Simulation summary

- KB5O7(OH)2·H2O (#14): r2SCAN+rVV10 density ρ 2.20 g/cm3, E_compound − E_competing phases -6 meV per atom, E_coh per atom 5.69 eV per atom